{"formula": "rhombohedral Mg2FeSbO6", "sg": "R3, no. 146", "case": "at 300 K", "xc": "r²SCAN+U", "cubic anharmonic force as a percentage of the harmonic force at classical thermal displacements": 14, "100 × τ_4ph⁻¹/τ_total⁻¹ for heat-carrying modes": 3, "coherence contribution to lattice thermal conductivity in percent": 2}
{"formula": "trigonal Bi2Te3", "sg": "P-3m1, no. 164", "case": "electron carriers", "xc": "HSE06 + spin-orbit coupling", "S (300 K, doping 1e+18 cm⁻³) [μV/K]": -164, "S (300 K, doping 1e+19 cm⁻³) [μV/K]": -155, "S (300 K, doping 1e+20 cm⁻³) [μV/K]": -33}